low-density a-InGaZnO4 (ρ = 4.75 g/cm³), O atom (bonded to 1 In and 3 Ga at 1.90 to 2.42 Å), defect-free, melt-quenched sample 7 by LAK on r2SCAN geometries (remark: such values missed their lab check; a learned potential made the glass) => ¹⁷O QCC (C_Q) 3.19 MHz
amorphous In-Ga-Zn oxide (In:Ga:Zn = 4:2:3), O atom (bonded to 2 In, 1 Ga and 1 Zn; 2.62 Å from the defect) at an O vacancy holding one H (charge -1; as H on metal; the missing O was bonded to 3 In and 1 Zn; nearest metals In at 2.2 Å, In at 2.2 Å, Zn at 2.3 Å, In at 2.3 Å and Ga at 3.2 Å) by LAK on r2SCAN geometries (remark: such values missed their lab check; a learned potential made the glass; it may ionize in a larger cell; metals trap two of the electrons, and in HSE06 such forms are almost never as stable as charge +1) => ¹⁷O QCC (C_Q) 1.56 MHz
amorphous indium gallium zinc oxide with an atomic ratio of In:Ga:Zn = 3:1:2, O atom (bonded to 1 In, 2 Ga and 1 Zn; 2.94 Å from the defect) at an O vacancy holding one H (charge -1; as H on metal; the missing O was bonded to 2 In, 1 Ga and 1 Zn; nearest metals Zn at 1.9 Å, Ga at 2.0 Å, In at 2.1 Å, In at 2.4 Å and Ga at 3.4 Å) by HSE06 on r2SCAN geometries (remark: such values missed their lab check; a learned potential made the glass; it may ionize in a larger cell; metals trap two of the electrons, and in HSE06 such forms are almost never as stable as charge +1) => ¹⁷O QCC (C_Q) 2.64 MHz
amorphous In-Ga-Zn oxide (In:Ga:Zn = 3:1:1), O atom (bonded to 1 In and 2 Ga at 1.83 to 2.07 Å), defect-free, quenched sample 3 by LAK on r2SCAN geometries (remark: such values missed their lab check; a learned potential made the glass) => ¹⁷O QCC (C_Q) 4.44 MHz
amorphous indium gallium zinc oxide with an atomic ratio of In:Ga:Zn = 1:4:1, O atom (bonded to 3 Ga; 2.95 Å from the defect) at interstitial H (charge +1; as a hydroxyl; nearest metals Ga at 2.5 Å, Ga at 2.5 Å, Ga at 2.7 Å, Ga at 2.7 Å and Ga at 2.8 Å) by r2SCAN (remark: such values missed their lab check; a learned potential made the glass) => ¹⁷O QCC (C_Q) 4.45 MHz, quadrupolar asymmetry parameter ηQ 0.59
amorphous indium gallium zinc oxide with an atomic ratio of In:Ga:Zn = 2:1:1, O atom (bonded to 2 In and 2 Zn; 3.89 Å from the defect) at interstitial H (charge +1; as a hydroxyl; nearest metals Zn at 2.5 Å, Ga at 2.5 Å, In at 2.6 Å, Ga at 2.7 Å and In at 2.8 Å) by HSE06 on r2SCAN geometries (remark: such values missed their lab check; a learned potential made the glass) => ¹⁷O QCC (C_Q) 2.09 MHz
amorphous Ga-Zn oxide (Ga:Zn = 2:1), O atom (bonded to 3 Ga; 2.59 Å from the defect) at an O vacancy (charge +2; the missing O was bonded to 3 Ga; nearest metals Ga at 2.2 Å, Ga at 2.2 Å, Ga at 2.8 Å, Ga at 3.3 Å and Zn at 3.4 Å) by HSE06 on r2SCAN geometries (remark: such values missed their lab check; a learned potential made the glass; includes a lasting rearrangement of the glass) => ¹⁷O QCC (C_Q) 6.72 MHz
amorphous indium gallium zinc oxide with an atomic ratio of In:Ga:Zn = 2:2:1, O atom (bonded to 2 In, 1 Ga and 1 Zn at 1.93 to 2.30 Å), defect-free, melt-quenched sample 6 by r2SCAN with semicore states (remark: such values missed their lab check; a learned potential made the glass) => ¹⁷O QCC (C_Q) 2.12 MHz